First-principles data

At the r2SCAN level, rhombohedral Ta<sub>3</sub>Nb<sub>4</sub>Ni<sub>6</sub> in R-3m, #166 shows a plasma frequency of 2.74 eV, a rms Fermi velocity of 1.98 ×10⁵ m/s, a resistivity times mean free path of 14.2 ×10⁻¹⁶ Ω m², a lowest plasma frequency of 2.55 eV, a highest plasma frequency of 3.09 eV and a resistivity times mean free path along best axis of 11.5 ×10⁻¹⁶ Ω m². At the r2SCAN level, Zr2Ni5Rh in Pbam shows a plasma frequency of 3.32 eV, a rms Fermi velocity of 3.22 ×10⁵ m/s, a resistivity times mean free path of 19.7 ×10⁻¹⁶ Ω m², a lowest plasma frequency of 3.18 eV, a highest plasma frequency of 3.52 eV and a resistivity times mean free path along best axis of 17.4 ×10⁻¹⁶ Ω m². According to r2SCAN+rVV10, Ca2NiZn in R3m has a plasma frequency of 4.44 eV, a rms Fermi velocity of 5.78 ×10⁵ m/s, a resistivity times mean free path of 15.2 ×10⁻¹⁶ Ω m², a lowest plasma frequency of 4.35 eV, a highest plasma frequency of 4.47 eV and a resistivity times mean free path along best axis of 14.9 ×10⁻¹⁶ Ω m². According to r2SCAN+rVV10, Ba2Pt2Al in R-3m has a plasma frequency of 3.40 eV, a rms Fermi velocity of 5.11 ×10⁵ m/s, a resistivity times mean free path of 23.7 ×10⁻¹⁶ Ω m², a lowest plasma frequency of 1.78 eV, a highest plasma frequency of 3.97 eV and a resistivity times mean free path along best axis of 18.1 ×10⁻¹⁶ Ω m². At the r2SCAN level, hexagonal Mg<sub>5</sub>Au<sub>3</sub>In in P6<sub>3</sub>/mcm, #193 shows a plasma frequency of 5.63 eV, a rms Fermi velocity of 9.30 ×10⁵ m/s, a resistivity times mean free path of 15.5 ×10⁻¹⁶ Ω m², a lowest plasma frequency of 5.44 eV, a highest plasma frequency of 5.73 eV and a resistivity times mean free path along best axis of 15.2 ×10⁻¹⁶ Ω m². At the r2SCAN level, rhombohedral Sr<sub>2</sub>Pd<sub>6</sub>GaAs in R-3m, #166 shows a plasma frequency of 0.76 eV, a rms Fermi velocity of 2.35 ×10⁵ m/s, a resistivity times mean free path of 254 ×10⁻¹⁶ Ω m², a lowest plasma frequency of 0.58 eV, a highest plasma frequency of 0.84 eV and a resistivity times mean free path along best axis of 221 ×10⁻¹⁶ Ω m². At the r2SCAN level, Ca2PtGa6 in P-3m1 shows a plasma frequency of 4.81 eV, a rms Fermi velocity of 6.56 ×10⁵ m/s, a resistivity times mean free path of 15.2 ×10⁻¹⁶ Ω m², a lowest plasma frequency of 4.72 eV, a highest plasma frequency of 4.86 eV and a resistivity times mean free path along best axis of 14.8 ×10⁻¹⁶ Ω m². According to r2SCAN, Zr3RhPt2ZnIn2 in Amm2 has a plasma frequency of 3.02 eV, a rms Fermi velocity of 3.19 ×10⁵ m/s, a resistivity times mean free path of 19.6 ×10⁻¹⁶ Ω m², a lowest plasma frequency of 1.70 eV, a highest plasma frequency of 4.42 eV and a resistivity times mean free path along best axis of 10.5 ×10⁻¹⁶ Ω m². According to r2SCAN, orthorhombic BaInSn<sub>6</sub> in Amm2, #38 has a plasma frequency of 4.50 eV, a rms Fermi velocity of 7.34 ×10⁵ m/s, a resistivity times mean free path of 19.2 ×10⁻¹⁶ Ω m², a lowest plasma frequency of 3.82 eV, a highest plasma frequency of 4.94 eV and a resistivity times mean free path along best axis of 15.2 ×10⁻¹⁶ Ω m². According to r2SCAN, tetragonal Pd<sub>8</sub>Zn<sub>2</sub>P in P4/mmm, #123 has a plasma frequency of 4.40 eV, a rms Fermi velocity of 4.50 ×10⁵ m/s, a resistivity times mean free path of 13.4 ×10⁻¹⁶ Ω m², a lowest plasma frequency of 4.26 eV, a highest plasma frequency of 4.48 eV and a resistivity times mean free path along best axis of 13.2 ×10⁻¹⁶ Ω m². At the r2SCAN+rVV10 level, rhombohedral BaZrSb<sub>2</sub> in R-3m, #166 shows a plasma frequency of 2.22 eV, a rms Fermi velocity of 5.66 ×10⁵ m/s, a resistivity times mean free path of 57.9 ×10⁻¹⁶ Ω m², a lowest plasma frequency of 1.95 eV, a highest plasma frequency of 2.34 eV and a resistivity times mean free path along best axis of 52.1 ×10⁻¹⁶ Ω m². At the r2SCAN level, orthorhombic ZrSnGe in Cmcm, #63 shows a plasma frequency of 2.97 eV, a rms Fermi velocity of 5.30 ×10⁵ m/s, a resistivity times mean free path of 31.7 ×10⁻¹⁶ Ω m², a lowest plasma frequency of 1.65 eV, a highest plasma frequency of 3.55 eV and a resistivity times mean free path along best axis of 23.8 ×10⁻¹⁶ Ω m². At the r2SCAN level, monoclinic V<sub>6</sub>C<sub>5</sub> in C2/m, #12 shows a plasma frequency of 3.18 eV, a rms Fermi velocity of 2.54 ×10⁵ m/s, a resistivity times mean free path of 13.5 ×10⁻¹⁶ Ω m², a lowest plasma frequency of 2.91 eV, a highest plasma frequency of 3.50 eV and a resistivity times mean free path along best axis of 11.1 ×10⁻¹⁶ Ω m². According to r2SCAN, tetragonal CePa<sub>4</sub>O<sub>10</sub> in I4/mmm, #139 has a plasma frequency of 1.10 eV, a rms Fermi velocity of 1.09 ×10⁵ m/s, a resistivity times mean free path of 48.5 ×10⁻¹⁶ Ω m², a lowest plasma frequency of 0.59 eV, a highest plasma frequency of 1.29 eV and a resistivity times mean free path along best axis of 37.0 ×10⁻¹⁶ Ω m². According to r2SCAN, Nb12Ga3Si in Pmmm has a plasma frequency of 3.53 eV, a rms Fermi velocity of 2.39 ×10⁵ m/s, a resistivity times mean free path of 10.5 ×10⁻¹⁶ Ω m², a lowest plasma frequency of 3.48 eV, a highest plasma frequency of 3.62 eV and a resistivity times mean free path along best axis of 10.1 ×10⁻¹⁶ Ω m². At the r2SCAN level, orthorhombic Sr<sub>3</sub>Au<sub>3</sub>Ge<sub>2</sub> in Cmcm, #63 shows a plasma frequency of 2.23 eV, a rms Fermi velocity of 4.38 ×10⁵ m/s, a resistivity times mean free path of 47.2 ×10⁻¹⁶ Ω m², a lowest plasma frequency of 0.74 eV, a highest plasma frequency of 2.86 eV and a resistivity times mean free path along best axis of 30.2 ×10⁻¹⁶ Ω m². According to r2SCAN, tetragonal Mn<sub>2</sub>FeCo<sub>2</sub>IrAl<sub>2</sub> in P-4m2, #115 has a plasma frequency of 2.52 eV, a rms Fermi velocity of 2.60 ×10⁵ m/s, a resistivity times mean free path of 21.8 ×10⁻¹⁶ Ω m², a lowest plasma frequency of 2.47 eV, a highest plasma frequency of 2.61 eV and a resistivity times mean free path along best axis of 21.3 ×10⁻¹⁶ Ω m². At the r2SCAN level, MnPd6Al5 in Cmmm shows a plasma frequency of 5.80 eV, a rms Fermi velocity of 7.61 ×10⁵ m/s, a resistivity times mean free path of 11.6 ×10⁻¹⁶ Ω m², a lowest plasma frequency of 5.27 eV, a highest plasma frequency of 6.50 eV and a resistivity times mean free path along best axis of 9.44 ×10⁻¹⁶ Ω m². According to r2SCAN, monoclinic SrCa<sub>3</sub>Pt in Cm, #8 has a plasma frequency of 1.96 eV, a rms Fermi velocity of 3.05 ×10⁵ m/s, a resistivity times mean free path of 42.0 ×10⁻¹⁶ Ω m², a lowest plasma frequency of 1.78 eV, a highest plasma frequency of 2.13 eV and a resistivity times mean free path along best axis of 35.0 ×10⁻¹⁶ Ω m². At the r2SCAN level, hexagonal Ti<sub>5</sub>Bi in P-62m, #189 shows a plasma frequency of 2.46 eV, a rms Fermi velocity of 2.12 ×10⁵ m/s, a resistivity times mean free path of 19.5 ×10⁻¹⁶ Ω m², a lowest plasma frequency of 2.08 eV, a highest plasma frequency of 3.09 eV and a resistivity times mean free path along best axis of 11.9 ×10⁻¹⁶ Ω m². According to r2SCAN, tetragonal SrCuZnGa<sub>2</sub> in I-4m2, #119 has a plasma frequency of 5.79 eV, a rms Fermi velocity of 7.61 ×10⁵ m/s, a resistivity times mean free path of 11.9 ×10⁻¹⁶ Ω m², a lowest plasma frequency of 5.63 eV, a highest plasma frequency of 6.08 eV and a resistivity times mean free path along best axis of 11.7 ×10⁻¹⁶ Ω m². At the r2SCAN+rVV10 level, tetragonal BaMgAgSb<sub>2</sub> in I-4m2, #119 shows a plasma frequency of 3.29 eV, a rms Fermi velocity of 5.67 ×10⁵ m/s, a resistivity times mean free path of 27.8 ×10⁻¹⁶ Ω m², a lowest plasma frequency of 2.54 eV, a highest plasma frequency of 4.42 eV and a resistivity times mean free path along best axis of 16.8 ×10⁻¹⁶ Ω m². At the r2SCAN level, orthorhombic MnPdAs in Pnma, #62 shows a plasma frequency of 2.91 eV, a rms Fermi velocity of 4.47 ×10⁵ m/s, a resistivity times mean free path of 28.8 ×10⁻¹⁶ Ω m², a lowest plasma frequency of 2.56 eV, a highest plasma frequency of 3.26 eV and a resistivity times mean free path along best axis of 23.3 ×10⁻¹⁶ Ω m². According to r2SCAN, orthorhombic Nb<sub>4</sub>B<sub>3</sub>C<sub>2</sub> in Cmcm, #63 has a plasma frequency of 3.52 eV, a rms Fermi velocity of 5.32 ×10⁵ m/s, a resistivity times mean free path of 22.5 ×10⁻¹⁶ Ω m², a lowest plasma frequency of 1.96 eV, a highest plasma frequency of 4.23 eV and a resistivity times mean free path along best axis of 15.9 ×10⁻¹⁶ Ω m². At the r2SCAN+rVV10 level, triclinic C<sub>28</sub>H<sub>18</sub>Eu<sub>2</sub>N<sub>4</sub>O<sub>16</sub>S<sub>2</sub> in P-1, #2 shows a plasma frequency of 0.23 eV, a rms Fermi velocity of 0.40 ×10⁵ m/s, a resistivity times mean free path of 452 ×10⁻¹⁶ Ω m², a lowest plasma frequency of 0.03 eV, a highest plasma frequency of 0.39 eV and a resistivity times mean free path along best axis of 156 ×10⁻¹⁶ Ω m². According to r2SCAN, tetragonal Sc<sub>2</sub>CoSn<sub>2</sub> in I4<sub>1</sub>/amd, #141 has a plasma frequency of 1.62 eV, a rms Fermi velocity of 2.68 ×10⁵ m/s, a resistivity times mean free path of 52.8 ×10⁻¹⁶ Ω m², a lowest plasma frequency of 1.51 eV, a highest plasma frequency of 1.67 eV and a resistivity times mean free path along best axis of 49.7 ×10⁻¹⁶ Ω m². At the r2SCAN level, triclinic MnCu<sub>4</sub>Zn<sub>7</sub> in P-1, #2 shows a plasma frequency of 4.39 eV, a rms Fermi velocity of 6.09 ×10⁵ m/s, a resistivity times mean free path of 16.8 ×10⁻¹⁶ Ω m², a lowest plasma frequency of 3.88 eV, a highest plasma frequency of 4.79 eV and a resistivity times mean free path along best axis of 14.9 ×10⁻¹⁶ Ω m². At the r2SCAN level, orthorhombic MnRu<sub>5</sub>Ir<sub>6</sub> in Cmmm, #65 shows a plasma frequency of 4.22 eV, a rms Fermi velocity of 3.32 ×10⁵ m/s, a resistivity times mean free path of 10.2 ×10⁻¹⁶ Ω m², a lowest plasma frequency of 3.80 eV, a highest plasma frequency of 4.66 eV and a resistivity times mean free path along best axis of 8.72 ×10⁻¹⁶ Ω m². According to r2SCAN, orthorhombic Sc<sub>3</sub>Fe<sub>4</sub>Si<sub>4</sub> in Immm, #71 has a plasma frequency of 1.93 eV, a rms Fermi velocity of 1.82 ×10⁵ m/s, a resistivity times mean free path of 26.0 ×10⁻¹⁶ Ω m², a lowest plasma frequency of 1.71 eV, a highest plasma frequency of 2.29 eV and a resistivity times mean free path along best axis of 18.8 ×10⁻¹⁶ Ω m². According to r2SCAN, ZnGaSn in I4mm has a plasma frequency of 10.07 eV, a rms Fermi velocity of 14.5 ×10⁵ m/s, a resistivity times mean free path of 7.35 ×10⁻¹⁶ Ω m², a lowest plasma frequency of 8.57 eV, a highest plasma frequency of 10.74 eV and a resistivity times mean free path along best axis of 6.59 ×10⁻¹⁶ Ω m². According to r2SCAN, orthorhombic BaNiAs<sub>2</sub> in Cmcm, #63 has a plasma frequency of 3.09 eV, a rms Fermi velocity of 4.69 ×10⁵ m/s, a resistivity times mean free path of 26.1 ×10⁻¹⁶ Ω m², a lowest plasma frequency of 1.97 eV, a highest plasma frequency of 3.74 eV and a resistivity times mean free path along best axis of 18.1 ×10⁻¹⁶ Ω m². According to r2SCAN, triclinic V<sub>2</sub>Ni<sub>5</sub>Ir<sub>2</sub> in P-1, #2 has a plasma frequency of 2.86 eV, a rms Fermi velocity of 1.94 ×10⁵ m/s, a resistivity times mean free path of 13.0 ×10⁻¹⁶ Ω m², a lowest plasma frequency of 2.43 eV, a highest plasma frequency of 3.20 eV and a resistivity times mean free path along best axis of 10.5 ×10⁻¹⁶ Ω m².